First-principles data

ScIn2AlN4 in No. 156 | DFT (LDA) | ΔHf: -1.0 eV atom⁻¹
CsHgSe in Cmcm | DFT (r2SCAN) | electronic density of states near the Fermi level (within about 0.2 eV): 1.133 states/eV per atom